Simulation summary

According to ωB97M-V//ωB97X-D3(BJ), the gas-phase ligand-exchange reaction TiF4 + Al(CH3)3 → Ti(CH3)F3 + Al(CH3)2F has an Eckart-barrier tunneling enhancement factor at the highest saddle point at 100 °C of 1, an Eckart-barrier tunneling enhancement factor at the highest saddle point at 200 °C of 1, an Eckart-barrier tunneling enhancement factor at the highest saddle point at 300 °C of 1 and an Eckart-barrier tunneling enhancement factor at the highest saddle point at 400 °C of 1. According to LC-ωPBE-D3(BJ)/SMD//B3LYP-D4, Ge-O bond breaking by HF(aq) in GeO2 modeled as a GeF3-OGe(OH)3 cluster (1 M etchant, 3 more waters treated explicitly, associative channel) (remark: this method missed its lab check) has a reactant-complex free energy at 25 °C, referenced to the free reactants of 20.6 kJ/mol, a relative free energy ΔG of the adduct IM1 at 25 °C (separated reactants taken as zero) of -35.2 kJ/mol, a free energy of the second transition state (formation of the Ge–O bond) relative to the isolated reactants at 25 °C of -19.0 kJ/mol, a ΔG(IM2) relative to isolated reactants (adduct, T = 25 °C) of -37.2 kJ/mol, a Gibbs free energy of the third intermediate (adduct) relative to the separated reactants at 25 °C of -45.1 kJ/mol and a free energy of the adduct INT4 relative to the isolated reactants at 25 °C of -32.1 kJ/mol. According to harmonic transition-state theory on optB88-vdW//rev-vdW-DF2, the reaction CCHCHCHCC* → CCHCHCHC* + C* on Ir(111) (remark: the same calculation in rev-vdW-DF2 missed its lab check on barriers) has a log10 k_fwd (s⁻¹) at 200 °C of 3.0, a log10 k_fwd (s⁻¹) at 300 °C of 4.8, a log10 k_fwd (s⁻¹) at 400 °C of 6.0 and a log₁₀(k_−1/s⁻¹), reverse step, per site with θ = 1 for each reacting adsorbate, T = 300 °C of 0.6. At the PBEsol ΔSCF on HSE06 geometries level, an O atom (bonded to 2 Al at 1.66 to 1.67 Å with an angle of 167°; 4.7 Å into the amorphous Al2O3 from the interface) in a stack of Al2O3 on As-terminated GaAs(001) (remark: atoms' shifts narrowly missed their lab check; one small model of the interface) shows an O 1s chemical shift from the average binding energy in the bulk-like region of the amorphous Al2O3 of -1.06 eV, an initial-state contribution to the O 1s core-level shift relative to the mean line inside the amorphous Al2O3 of -1.04 eV and a final-state (relaxation) component of the O 1s chemical shift referenced to the mean peak position inside the amorphous Al2O3 of -0.02 eV. At the r²SCAN+rVV10 level, the reaction N-H* + Ge2H6 → N-GeH2(GeH3)* + H2 on NH2/OH/NH-terminated amorphous Si2N2O (1.7, 3.4 and 3.4 groups/nm², respectively) (1.18 nm² supercell) (remark: one patch of a glass that a learned potential made; the slab has a lower form) shows a H-H separation at the saddle point (bond formed in the reaction) of 1.94 Å, a dTS(Ge–N) of the bond formed in the reaction of 2.01 Å, a N–H separation at the saddle point for the bond that breaks of 1.03 Å, a Ge–H separation at the saddle point for the bond that breaks of 2.24 Å and a lower bound on the imaginary frequency along the reaction coordinate at the transition state of 219 cm^-1. At the r²SCAN ΔSCF on r²SCAN+rVV10 geometries level, a Zr atom (in Cl3Zr; bonded to 3 Cl, and to 3 F of the surface) of reacted ZrCl4 (split into Cl3FZr (with F from the slab, on F) and Cl (on Si)) on F/Si(100)-(2×1) (1 ML, one F per dimer atom) (at a coverage of 0.85/nm²) (remark: not checked against measurements; other products may be lower; less sure for a transition metal in a compound) shows an initial-state term of ΔEB(Zr 3d5/2) relative to Zr attached to 4 Cl in ZrCl4 gas of 0.16 eV. At the transition-state theory on optB88-vdW//r²SCAN+rVV10 level, the reaction Ru(PhEt)(Et-chd) → Ru(PhEt)* + Et-chd (Ru(PhEt)(Et-chd) = (1-ethyl-1,4-cyclohexadiene)(ethylbenzene)ruthenium) at a full inhibitor layer of (dimethylamino)trimethylsilane (bound by SiMe3(NMe2) + H* → SiC3H9* + C2H7N; 2.8 per nm²) on amorphous SiO2 with 4.1 OH/nm² (10 Pa gas pressure, 1.45 nm² cell) (remark: not checked against measurements; a higher saddle may lie on the way; crowded by its periodic images; from a constrained structure, not a true saddle; one patch of a glass that a learned potential made; other bonds change too; the constraint may raise the top; the slab has a lower form; the top is only rough; with estimated vibrations) shows a lg(r_net / s⁻¹) per site, competing pathways excluded, T = 150 °C of -39.5, a lg(r_net / s⁻¹) per site, competing pathways excluded, T = 250 °C of -32.4 and a lg(r_net / s⁻¹) per site, competing pathways excluded, T = 350 °C of -27.5. At the r²SCAN-D4/SMD//B3LYP-D4 level, the reaction CH3COOH + Ta(O)(OH)2(OTa(O)(OH)2) → Ta(O)(OH)2(OC(O)(CH3)) + Ta(O)(OH)3 in aqueous solution (undissociated solutes at 1 mol L⁻¹ in pure water, no explicit solvent molecules) (remark: checked against only a few measurements) shows a free-energy change ΔG from reactants to products at 25 °C of 27.5 kJ/mol. At the LAK on r²SCAN geometries level, an O atom (bonded to 1 In, 1 Ga and 2 Zn; to 1 In, 1 Ga and 1 Zn without the defect; 2.50 Å from the defect) at interstitial H (charge -1; as H on metal; nearest metals Zn at 1.7 Å, In at 1.8 Å, Ga at 2.5 Å, Zn at 3.3 Å and Zn at 3.3 Å) in a-InGaZnO4 (cooling rate 270 K/ps) (remark: such values missed their lab check; a learned potential made the glass; usually not the lowest form at this charge) shows a C_Q (e²qQ/h) of ¹⁷O of 4.09 MHz. According to r²SCAN+rVV10, the etch step (*Ge)(*Si)SiCl2 + Cl(g) → (*Si)SiCl3 + *Ge• (Cl• breaking the Si-Ge back bond, from the Si side; once the site has reacted with 1 Cl2) on Si0.5Ge0.5(100)-(2×1), with one Cl on each dimer atom (1.22 nm² cell) (remark: includes the strain of a crowded layer; its electronic state is in doubt; one random arrangement of the alloy; the saddle covers only a later part of the step; without the halogen atom's spin-orbit coupling) has a ΔZPE‡ (separated reactants → TS) of 0.02 eV. According to DD-r²SCAN, the Rh_{Si} defect in beta-silicon nitride (P6_3/m, hexagonal) (spin magnetic moments of 3 and 2 μB in charge states -2 and -3, respectively, metastable in charge state -3) (remark: one charge is never the lowest (negative U)) has a mass-weighted atomic displacement between the relaxed -2 and -3 charge states of 2.86 amu^½ Å and a maximum displacement of any atom between the q = -2 and q = -3 geometries of 0.25 Å. At the r²SCAN with half a core hole level, an O atom (neighbours Ga at 1.85 Å (which has 4 O), Zn at 1.90 Å (4 O), Ga at 1.90 Å (4 O)) in amorphous phase of In-Ga-Zn-O with 1:3:6 cation stoichiometry (pristine, quenched model 4, 1 eV broadening, energies calibrated against the measured ZnO peak) (remark: not checked against measurements; a learned potential made the glass) shows a maximum cross section σ_max of the sole O K-edge absorption peak of 1.20 Mb.